Calculated properties

At the HSE06 level, Ga₃Al₅P₄As₄ (space group P1, No. 1) shows a calculated widest gap near the Fermi level of 2.032 eV and a calculated gap between filled and empty levels of 2.032 eV.
At the r2SCAN level, V3Ru (space group Fm-3m) shows a lattice constant a of 5.945 Å, a density of 8.025 g/cm³, a mean distance to the nearest neighbour of 2.574 Å and a shortest distance between two atoms of 2.574 Å.
According to r2SCANh, a Bi-for-Te substitution (site 1 of 3) in MgTe (space group R3m, No. 160) (site fraction 1/21) has a calculated widest gap near the Fermi level of 1.781 eV, a calculated gap between filled and empty levels of 0.998 eV, a net spin moment of the cell of 1 μB and a largest spin moment on one atom of 0.319 μB. Experimentally, undoped MgTe (phase not stated) has a band gap of 3.6 eV.
According to vdW-DF2, RuGeSi (space group P4/nmm) has a density of states within about 0.2 eV of the Fermi level of 0.281 states/eV per atom.
According to HSE06, Zr₂S₃(010) surface (space group C2/m, No. 12) (t_film = 10.7 Å) has a calculated band gap of 0.0 eV.
At the mBEEF level, a Be-for-Mg substitution (site 1 of 2) in Mg₃Pb₅S₈ (space group Amm2, No. 38) (site fraction 1/6) (remark: doubtful: it includes the strain energy of another functional's geometry) shows a substitution energy of 1.6 eV.
At the r2SCAN level, a neutral Zn vacancy (site 8 of 8) in ordered ZnS₀.₃₇₅Te₀.₆₂₅ (space group Pm, No. 6) (relative to the pure elements, supercell of 32 atoms) shows a formation energy of 2.3 eV.
At the HSE06 level, a (100)-cut slab of BaCdBiF (~9 Å thick, indexed on the ordered crystal's axes, outermost Bi replaced by As) shows an electron affinity of 1.8 eV.
At the WC level, an O-for-F substitution in KF (space group Pm3̄m, No. 221) (site fraction 1/16) shows a net spin moment of the cell of 1 μB and a largest spin moment on one atom of 0.901 μB.
According to r2SCAN, a Pd-for-Hg substitution in stannite-type Cu₂HgSnTe₄ (site fraction 1/4) has a lattice constant a of 6.210 Å, a lattice constant c of 12.33 Å, a mean distance from the doped site to its 4 nearest neighbours of 2.636 Å and a change in volume per atom of -1.884 %.
At the optB88-vdW level, TaMoN₂(112̄0) surface (space group P6̄m2, No. 187) (t_film = 4.3 Å) shows a work function of 3.9 eV.
At the r2SCAN level, Ru₂Ir₂CuAl₃(112̄0) surface (space group R3̄m, No. 166) (t_film = 6.3 Å) shows a surface energy of 2.4 J/m2.
At the HISS+SOC level, the (11-20) surface of CdZn2Se2Te (space group P3m1) (6.3 Å film) shows an electron affinity of 3.5 eV.
At the HSE06 level, Rb₂NiH₄(100) surface (space group I4/mmm, No. 139) (t_film = 14.6 Å) shows a surface energy of 0.2 J/m2.
At the PBEsol level, In₂Ga₃N₃As₂(010) surface (space group Cm, No. 8) (t_film = 7.2 Å) shows an ionization energy of 5.2 eV.
According to HSE06+D3, an ultrathin sheet of Li₂PtBr₆ (space group P3̄1m, No. 162) (2 layers thick) has an ionization energy of 7.9 eV.
At the r2SCAN level, the (001) surface of SrLaCo (space group Cmcm) (3.9 Å film) shows a density of states within about 0.2 eV of the Fermi level of 0.933 states/eV per atom.
According to r2SCAN+D3(BJ), ordered Bi₃Te₃.₅S₀.₅ (space group Cm, No. 8) has a density of states within about 0.4 eV of the Fermi level of 0.408 states/eV per atom.
At the r2SCAN+rVV10 level, TiAl₂(100) surface (space group Pmmn, No. 59) (t_film = 7.7 Å) (remark: doubtful: it includes the strain energy of another functional's geometry) shows a surface energy of 1.7 J/m2.
According to SevenNet-l3i5 (machine-learned potential), Hf₂N₂O (space group P2₁/m, No. 11) has a formation energy of -2.2 eV/atom.
According to LDA, a neutral Ga vacancy (next to 4 As) in Ga₂Al₃PAs₄ (space group Imm2, No. 44) (relative to the pure elements, supercell of 30 atoms) (remark: doubtful: it includes the strain energy of another functional's geometry) has a formation energy of 3.9 eV.
According to PBEsol+DMFT, the (101) surface of Ruddlesden-Popper Sr3Fe2O6 (space group I4/mmm) (3.7 Å film) (remark: not the ground state) has a largest lasting moment of a d shell in the paramagnet of 4.693 μB and a largest instantaneous moment of a d shell of 4.722 μB.
According to PET-OMat-S (machine-learned potential), Pd8Zn2Sb (space group C2/m) has a shear modulus (Hill average) of 38.54 GPa, a Young's modulus (Hill average) of 106.0 GPa, a Poisson's ratio (Hill average) of 0.375, a longitudinal speed of sound in a polycrystal of 4.246 km/s, a transverse speed of sound in a polycrystal of 1.898 km/s and an elastic Debye temperature of 255.3 K.
According to HSE06, FeNi₅Ga₂(100) surface (space group I4/mmm, No. 139) (t_film = 3.7 Å) has a calculated band gap of 0.0 eV.